DFT results

At the r²SCAN+rVV10 level, the (2 1 1) Bi3Sm surface in Pm-3m shows a surface energy of 0.56 J/m².